Simulation summary

hexagonal MgHf12InGe4C6 in P-6 / r²SCAN / theoretical density: 11.12 g/cm^3 / E_coh: 6.71 eV atom⁻¹ / total density of states (TDOS) at E_F: 0.35 per eV per atom
rhombohedral Rb4MgBr6 in R-3c / TDDFT on the F centre (PBE0, in an embedded cluster) / band-averaged optical absorption energy of the F centre calculated with TD-DFT: 2.43 eV / lowest F-center absorption energy (TDDFT): 2.07 eV / energy splitting ΔE of the F center's optical absorption band in TDDFT: 0.66 eV
hexagonal KWO3(10-10) in P63/mmc / r2SCAN+rVV10 / surface energy: 1.4 J/m2
tetragonal MoSi(110) in P4/nmm / r²SCAN / E_vac − E_F: 4.5 eV
orthorhombic ZnBeS2 in Pna21 / r²SCAN / K_0: 87 GPa
tetragonal Y4WN4(001) in P4/nmm / r²SCAN / surface energy: 1.1 J/m2
monoclinic K3GdSc2O6 in C2/m / r2SCAN+U, at the ground state's structure / estimated depth of the Ce³⁺ 5d level below the conduction band edge: 0.35 eV
triclinic Ti7V8BO28 in P1 / r2SCAN+U / shear elastic modulus: 57 GPa / elastic modulus: 151 GPa